Simulation summary

When Cu on Hf's site in monoclinic HfO2 [P21/c] (net spin 1 μB at charge 0 and 2 μB at charge -1, in a metastable form at charge -1) is calculated with HISS (remark: the same atoms are lower as another defect; such values missed their lab check), the emission width at 0 K (electron capture at charge 0) is 0.61 eV.
We ran HSE06 on the As-C pair (As_{Si}–C_{Si}) in diamond cubic Si (total magnetic moment 1 μB for q = 0 and 0 μB for q = -1) (remark: the pair isn't bound at some charges; such values missed their lab check) and found that its emission width at 0 K (hole capture at charge -1) is 0.15 eV.
We ran DD-r2SCAN on a H interstitial (H_{i}) in 4H-SiC (total spin moment of 1 μB in the 0 charge state and 0 μB in the -1 charge state, with a metastable structure in the -1 charge state) (remark: one charge is never the lowest (negative U); such values missed their lab check) and found that its emission width at 0 K (electron capture at charge 0) is 0.53 eV and its emission width at 0 K (hole capture at charge -1) is 0.48 eV.
We ran HSE06 on Nb on Si's site in β-Si3N4 [P63/m] (net spin 0 μB at charge -3 and 1 μB at charge -4, in a metastable form at charge -3) (remark: one charge is never the lowest (negative U); an unsure charge correction; such values missed their lab check) and found that its emission width at 0 K (hole capture at charge -4) is 0.53 eV.
We ran DD-r2SCAN on interstitial W in wurtzite GaN [P63mc] (net spin 1 μB at charge +1 and 0 μB at charge 0) (remark: the same atoms are lower as another defect; such values missed their lab check) and found that its emission width at 0 K (hole capture at charge 0) is 0.35 eV.
We ran DD-r2SCAN on the Bi-vacancy pair (Bi_{Ge}–V_{Ge}) in diamond-cubic Ge [Fd-3m] (total magnetic moment 1 μB for q = -2 and 0 μB for q = -3) (remark: depends on the cell's size; such values missed their lab check) and found that its emission width at 0 K (electron capture at charge -2) is 0.06 eV and its emission width at 0 K (hole capture at charge -3) is 0.04 eV.
When substitutional Os on the Si site (Os_{Si}) in α-quartz SiO2 [P3_221] (total magnetic moment 2 μB for q = +2 and 1 μB for q = +1) is calculated with HSE06 (remark: the spin is unsure; such values missed their lab check), the emission width at 0 K (electron capture at charge +2) is 0.59 eV.
We ran HISS on substitutional Cu (Cu_{C}) in cubic diamond (C) (total magnetic moment 2 μB for q = -1 and 1 μB for q = -2) (remark: such values missed their lab check) and found that its emission width at 0 K (electron capture at charge -1) is 0.18 eV and its emission width at 0 K (hole capture at charge -2) is 0.20 eV.
When the O vacancy (V_{O}) in cubic Y2O3 [Ia-3] (total magnetic moment 0 μB for q = +2 and 1 μB for q = +1) is calculated with HISS (remark: the host also self-traps holes; such values missed their lab check), the emission width at 0 K (hole capture at charge +1) is 0.50 eV.